| Formula | Case | Functional | Remark | ΔE_elec(triplet − quintet) [eV] |
|---|---|---|---|---|
| gaseous RuF(NH2) | name: amidofluororuthenium | B2GP-PLYP-D3(BJ)//ωB97X-D3(BJ) | - | 0.49 |
| gaseous WH3⁺ | quintet, rearranged, cation of: tungsten trihydride | B2GP-PLYP-D3(BJ)//ωB97X-D3(BJ) | a ground state's spin is unsure | 0.16 |
| gaseous RuOF⁻ | quintet, anion of: fluorooxoruthenium | r²SCAN-D4//ωB97X-D3(BJ) | a ground state's spin is unsure | 0.26 |
| gaseous Ru(NH3) | name: ammineruthenium | r²SCAN-D4//ωB97X-D3(BJ) | the triplet is spin-contaminated, so the true gap may differ much; a ground state's spin is unsure | 0.06 |
| gaseous RuH⁺ | quintet, cation of: ruthenium monohydride | r²SCAN-D4//ωB97X-D3(BJ) | a ground state's spin is unsure | 0.15 |
| gaseous Mo(allyl)⁻ | quintet, anion of: (allyl)molybdenum | B2GP-PLYP-D3(BJ)//ωB97X-D3(BJ) | the triplet is spin-contaminated, so the true gap may differ much; a ground state's spin is unsure | 0.06 |
| gaseous CoS2⁺ | quintet, rearranged, cation of: cobalt disulfide | PBE0-D3(BJ)//ωB97X-D3(BJ) | the triplet is spin-contaminated, so the true gap may differ much; a ground state's spin is unsure | 0.08 |
| gaseous IrF2⁺ | quintet, cation of: iridium difluoride | r²SCAN-D4//ωB97X-D3(BJ) | the triplet is spin-contaminated, so the true gap may differ much | 0.41 |
| gaseous WI2 | name: tungsten diiodide | ωB97M-V//ωB97X-D3(BJ) | - | 0.38 |
| gaseous VCl2⁻ | quintet, anion of: vanadium dichloride | PBE0-D3(BJ)//ωB97X-D3(BJ) | - | 0.63 |
| gaseous W(NO)⁺ | quintet, cation of: nitrosyltungsten | PBE0-D3(BJ)//ωB97X-D3(BJ) | the triplet is spin-contaminated, so the true gap may differ much; a ground state's spin is unsure | 0.17 |
| gaseous MoCl2(CO) | name: carbonyldichloromolybdenum | B2GP-PLYP-D3(BJ)//ωB97X-D3(BJ) | a ground state's spin is unsure | -0.05 |
| gaseous Re(OH)2⁻ | quintet, anion of: dihydroxorhenium | ωB97M-V//ωB97X-D3(BJ) | - | 0.46 |
| gaseous RuFCl2⁻ | quintet, anion of: dichlorofluororuthenium | ωB97M-V//ωB97X-D3(BJ) | - | 0.41 |
| gaseous MoCpH2⁻ | quintet, anion of: (cyclopentadienyl)dihydridomolybdenum | r²SCAN-D4//ωB97X-D3(BJ) | - | 0.26 |
| gaseous RhCl2⁺ | quintet, cation of: rhodium dichloride | r²SCAN-D4//ωB97X-D3(BJ) | a ground state's spin is unsure | 0.25 |
| gaseous RuH2Cl⁺ | quintet, rearranged, cation of: chlorodihydridoruthenium | ωB97M-V//ωB97X-D3(BJ) | a ground state's spin is unsure | 0.12 |